At the r²SCAN+SOC level, holes in V3AlO9 (C2/c) (remark: The holes are so heavy that they may hop rather than move in bands, which the calculation assumes) shows a Seebeck coefficient at 300 K and a carrier concentration of 1e+18 cm⁻³ of 754 uV/K, a Seebeck coefficient at 300 K and a carrier concentration of 1e+19 cm⁻³ of 556 uV/K, a Seebeck coefficient at 300 K and a carrier concentration of 1e+20 cm⁻³ of 357 uV/K and a Seebeck coefficient at 300 K and a carrier concentration of 1e+21 cm⁻³ of 152 uV/K.
At the DFT (r2SCAN) level, Ru3Mo (Pmm2) shows a F_vib(50 K) of 33 meV per atom, a F_vib(100 K) of 31 meV per atom, a F_vib(200 K) of 16 meV per atom, a F_vib(298 K) of -11 meV per atom, a F_vib(600 K) of -134 meV per atom and a F_vib(1000 K) of -356 meV per atom.
At the r²SCAN+rVV10 level, CdMgTe2 (P-4m2) shows a maximum phonon frequency of 284 1/cm, a frequency of the uppermost LO branch as q → 0 of 284 1/cm, a centroid of the phonon DOS of 131 1/cm, a Debye characteristic temperature from the first moment of the phonon spectrum of 251 K, a maximum phonon gap of 73 1/cm and a phonon zero-point energy EZP of 24.3 meV per atom.
At the DFT (r2SCAN) level, ZnMgO2 (P3m1) shows a Ps of 56.3 μC/cm², an upper-bound estimate of the polarization reversal barrier Eb of 84.3 meV per atom, a polar well depth ΔE per atom (upper bound) of -38.7 meV per atom, an intrinsic coercive field Ec (upper bound) of 62.7 MV/cm and an excess energy of the non-polar reference phase over the polar crystal of -38.7 meV per atom.
According to PBEsol+SOC, Ta3HfC4 (Pm-3m) has a phonon energy ħω below which 50% of the resistivity ρ(77 K) arises of 14 meV.
At the r²SCAN+SOC level, SnZnCuAgTe4 (I-4) (remark: The undoped crystal's own electrons and holes change the coefficient by 10 μV/K or more up to 10²⁰ per cm³ at 300 K, up to 10²⁰ at 600 K and up to 10²⁰ at 900 K, and the second set's often at heavier doping and lower temperature too. Those values, of which some even have their sign reversed, hang on the overlap, and on giving electrons and holes the same relaxation time. r2SCAN can close a real gap. HSE06 gives these bands a gap of 0.24 eV) shows an intrinsic electron or hole concentration at 300 K of 3.2e+19 cm⁻³, an intrinsic electron or hole concentration at 600 K of 5.2e+19 cm⁻³ and an intrinsic electron or hole concentration at 900 K of 8.5e+19 cm⁻³.
According to DFT (r2SCAN), Sn3Ca9N2 (P-3m1) (at a temperature of 600 K) has a cubic anharmonic force as a percentage of the harmonic force at classical thermal displacements of 23, a percent 4-phonon contribution to τ⁻¹ of heat-carrying phonons of 16 and a percentage contribution of tunneling to thermal conductivity of 16.
At the DFT (r2SCAN) level, Mo2ZnO7 (P21) (remark: without LO-TO splitting) shows a highest phonon wavenumber at q = 0 (without LO–TO splitting) of 988 1/cm.
At the DFT (r2SCAN) level, ZnCa4O5 (I4) shows a max. thickness-shear k² of 2.1 %, a largest thin-film piezoelectric coefficient e31,f of 0.39 C/m2 and a (e31,f²/ε)_max of 1.1 GPa.
According to r²SCAN+U, NiMg31O32 (Pm-3m) (at a temperature of 600 K) has a 50% quantile of the κL-weighted phonon frequency distribution of 78 1/cm and a 90% quantile of the κL-weighted phonon frequency distribution of 359 1/cm.
At the HSE06+SOC level, holes in ZnBe3Te4 (P-43m) shows a Seebeck coefficient at 600 K and a carrier concentration of 1e+18 cm⁻³ of 542 uV/K, a Seebeck coefficient at 600 K and a carrier concentration of 1e+19 cm⁻³ of 345 uV/K, a Seebeck coefficient at 600 K and a carrier concentration of 1e+20 cm⁻³ of 164 uV/K and a Seebeck coefficient at 600 K and a carrier concentration of 1e+21 cm⁻³ of 54 uV/K.
At the r²SCAN+rVV10 level, FeMnSe2 (P-4m2) (at a temperature of 300 K) shows a cubic anharmonic force as a percentage of the harmonic force at classical thermal displacements of 21, a percent 4-phonon contribution to τ⁻¹ of heat-carrying phonons of 16 and a percentage contribution of tunneling to thermal conductivity of 1.
Measurements on Li2GeO3 (Cmc21) find a static permittivity of 9.5. According to DFT (r2SCAN), lithium metagermanate (Cmc21) has a static dielectric constant of 6.
At the r²SCAN+SOC level, SnMgCa (Pnma) (remark: The undoped crystal's own electrons and holes change the coefficient by 10 μV/K or more up to 10²⁰ per cm³ at 300 K, up to 10²⁰ at 600 K and up to 10²⁰ at 900 K, and the second set's often at heavier doping and lower temperature too. Those values, of which some even have their sign reversed, hang on the overlap, and on giving electrons and holes the same relaxation time. r2SCAN can close a real gap. HSE06 gives these bands no gap) shows a thermoelectric power of the undoped crystal at 300 K of -34 uV/K, a thermoelectric power of the undoped crystal at 600 K of -39 uV/K and a thermoelectric power of the undoped crystal at 900 K of -39 uV/K.
According to HSE06+SOC, electron carriers in ZrIn2Br6 (P4/mnc) has a Seebeck coefficient at 300 K and a carrier concentration of 1e+18 cm⁻³ of -590 uV/K, a Seebeck coefficient at 300 K and a carrier concentration of 1e+19 cm⁻³ of -394 uV/K, a Seebeck coefficient at 300 K and a carrier concentration of 1e+20 cm⁻³ of -211 uV/K and a Seebeck coefficient at 300 K and a carrier concentration of 1e+21 cm⁻³ of -78 uV/K.
According to r²SCAN+rVV10, Cu2Bi2YO4Se2 (I4/mmm) has a mean Y on-site force constant of 193 N/m, a mean Bi on-site force constant of 208 N/m, a mean Cu on-site force constant of 68 N/m, a mean O on-site force constant of 156 N/m and a mean Se on-site force constant of 103 N/m.
At the DFT (r2SCAN) level, orthorhombic NiGe (Pnma) shows a high-energy cut-off of the phonon spectrum of 35 meV.
At the DFT (r2SCAN) level, TiZr2O6 (P42/mnm) (at a temperature of 300 K) shows a 50% quantile of the κL-weighted phonon frequency distribution of 96 1/cm and a 90% quantile of the κL-weighted phonon frequency distribution of 266 1/cm.
At the DFT-PBEsol level, Ti5P3 (Pnma) shows a (1/ρ)(dρ/dT) at 300 K of 0.38 % per K, a resistivity ρ at T = 77 K of 23 uOhm cm, an electrical resistivity ρ at 300 K of a 8 nm wire oriented along the most favourable of the three axes of 180 uOhm cm, an electronic mean free path λ at T = 300 K weighted by contribution to the current of 1.6 nm, a Drude lifetime τD at T = 300 K of 8.0 fs and a κel at 300 K from the Wiedemann–Franz relation of 3.9 W m⁻¹ K⁻¹.
At the HSE06+SOC level, vacancy-ordered double perovskite rubidium hexabromopalladate(IV) shows an intrinsic electron or hole concentration at 600 K of 1.2e+15 cm⁻³ and an intrinsic electron or hole concentration at 900 K of 1.3e+17 cm⁻³.
At the DFT (r2SCAN) level, PtRhMg4Si2 (P-6m2) shows a high-energy cut-off of the phonon spectrum of 51 meV.
At the HSE06+SOC level, electron carriers in Bi2Ca2O5 (P21/c) shows a maximum S²σ/τ at 300 K of 9.7 ×10¹⁰ W/(m K² s), a maximum S²σ/τ at 600 K of 19 ×10¹⁰ W/(m K² s) and a maximum S²σ/τ at 900 K of 25 ×10¹⁰ W/(m K² s).
At the DFT (r2SCAN) level, scheelite-type rubidium perrhenate shows a single-axis rms displacement u_rms (Rb, 0 K) of 0.053 Å, a single-axis rms displacement u_rms (Re, 0 K) of 0.039 Å and a single-axis rms displacement u_rms (O, 0 K) of 0.073 Å.
At the DFT (r2SCAN) level, LiRbO (Pnma) shows a maximum phonon frequency of 696 1/cm, a centroid of the phonon DOS of 280 1/cm, a Debye characteristic temperature from the first moment of the phonon spectrum of 537 K, a maximum phonon gap of 0 1/cm, a phonon zero-point energy EZP of 52.1 meV per atom and a specific isochoric heat capacity cv at T = 298 K of 0.570 J g⁻¹ K⁻¹.